DFT results

Zn2Sn2SbAs3 (C2); the study of doping limits (r²SCAN+rVV10, against HSE06's band edges); depth of the n-type pinning level below the bottom of the conduction band -0.168 eV; Fermi-level limit for hole doping, measured upward from the top of the valence band -0.35 eV
monoclinic Cu$_2$HgSiTe$_3$S (Cm, no. 8); the study of doping limits (r²SCAN+rVV10, against HSE06's band edges); depth of the n-type pinning level below the bottom of the conduction band 0.37 eV; Fermi-level limit for hole doping, measured upward from the top of the valence band -0.24 eV
hexagonal Ba$_3$As$_2$P (P-62m, no. 189); the study of doping limits (r²SCAN, against HSE06's band edges); depth of the n-type pinning level below the bottom of the conduction band -0.09 eV; Fermi-level limit for hole doping, measured upward from the top of the valence band -0.36 eV; minimum of the electron and hole doping limits -0.36 eV
tetragonal CuMg$_2$GaS$_4$ (I-42m, no. 121); the study of doping limits (r²SCAN+rVV10, against HSE06's band edges); depth of the n-type pinning level below the bottom of the conduction band 0.93 eV; Fermi-level limit for hole doping, measured upward from the top of the valence band 0.77 eV; minimum of the electron and hole doping limits 0.77 eV
spinel Y$_2$CdS$_4$; the study of doping limits (r²SCAN, against HSE06's band edges); depth of the n-type pinning level below the bottom of the conduction band -0.80 eV; Fermi-level limit for hole doping, measured upward from the top of the valence band 0.68 eV
Li2SiTe3 (Cc); the study of doping limits (r²SCAN, against HSE06's band edges); depth of the n-type pinning level below the bottom of the conduction band 0.91 eV
monoclinic SrMg$_3$SnN$_4$ (Cm, no. 8); the study of doping limits (r²SCAN, against HSE06's band edges); depth of the n-type pinning level below the bottom of the conduction band 0.11 eV; Fermi-level limit for hole doping, measured upward from the top of the valence band 1.14 eV; higher of the two doping limits, each measured into the gap from its band edge 1.14 eV
Cu2MgSnSe4 (I-4); the study of doping limits (r²SCAN+rVV10, against HSE06's band edges); depth of the n-type pinning level below the bottom of the conduction band 0.36 eV; Fermi-level limit for hole doping, measured upward from the top of the valence band 0.16 eV; minimum of the electron and hole doping limits 0.16 eV
tetragonal NaAlTe$_2$ (I4/mcm, no. 140); the study of doping limits (r²SCAN+rVV10, against HSE06's band edges); depth of the n-type pinning level below the bottom of the conduction band 0.61 eV; Fermi-level limit for hole doping, measured upward from the top of the valence band -0.32 eV; minimum of the electron and hole doping limits -0.32 eV
Ag2Al2Te3Se (C2); the study of doping limits (r²SCAN+rVV10, against HSE06's band edges); depth of the n-type pinning level below the bottom of the conduction band 0.982 eV; Fermi-level limit for hole doping, measured upward from the top of the valence band -0.08 eV
ErNd₃O₆ (R3̄); the study of doping limits (r²SCAN, against HSE06's band edges); depth of the n-type pinning level below the bottom of the conduction band 0.10 eV; Fermi-level limit for hole doping, measured upward from the top of the valence band 0.63 eV
SnHgK₂Te₄ (I4̄2m); the study of doping limits (r²SCAN, against HSE06's band edges); depth of the n-type pinning level below the bottom of the conduction band -0.31 eV